According to LDA, HfN on GaN with an interlayer of 13 aluminum nitride planes followed by one gallium nitride plane (strain −1%, indium in plane no. 3 of the channel) (remark: planes in order from the GaN) has a sheet density of 45.6 10¹²/cm², an avg. barrier height of 1.49 eV, a smallest buckling amplitude among the nitride planes of 0.55 Å, a depth of the confined electron gas of 5.36 Å and a subband splitting energy of 1.13 eV.